- Y3Pd2Cu (P4/mmm): PET-OMat-S (machine-learned potential) formation energy -0.67 eV/atom
- LaAlSi (I41md): DFT (LDA) formation energy -0.70 eV/atom